{"compound": "TaNb₃PN₃", "space_group": "Cm", "method": "r2SCAN", "N(E) within ~0.2 eV of E_F [states/eV per atom]": 0.045}
{"compound": "ZrMoSe₂Te₂", "space_group": "P6̄m2", "method": "rev-vdW-DF2", "N(E) within ~0.2 eV of E_F [states/eV per atom]": 0.668}